Calculated properties

1. intermetallic Cu5Sn in R32: r²SCAN density 9.196 g/cm³, mean distance to the nearest neighbour 2.603 Å, lattice constant a 4.594 Å, lattice constant c 12.94 Å, mean distance from Cu to its 12 nearest neighbours 2.647 Å
2. ordered AgInSe0.5S0.5Te in R3m, superlattice, 1/1 stacking: r²SCAN formation energy -0.34 eV/atom
3. iron tungsten phosphide FeWP2 in P63/mmc: TASK density of states within about 0.4 eV of the Fermi level 0.641 states/eV per atom
4. intermetallic GdScCu4 in Pmna, superlattice, 2/2 stacking: PBEsol net magnetic moment 1.21 μB/atom
5. cadmium ruthenium phosphide CdRu2P in Cmcm: r²SCAN density of states within about 0.4 eV of the Fermi level 0.624 states/eV per atom
6. silver scandium indium sulfide Ag2ScInS4 in I-4, superlattice, 1/1 stacking: PET-MAD-S 1.6 (machine-learned potential) shear modulus (Hill average) 9.49 GPa, Young's modulus (Hill average) 26.91 GPa, highest zone-centre vibration of the computed cell 341.1 cm⁻¹, Poisson's ratio (Hill average) 0.417, longitudinal speed of sound in a polycrystal 3.951 km/s, transverse speed of sound in a polycrystal 1.488 km/s
7. As2Ga3In3Sb4 in C222, superlattice, 2/2 stacking: r²SCAN volume 24.0 Å³/atom
8. intermetallic CrRh5 in P4/mmm: PBEsol formation energy -0.04 eV/atom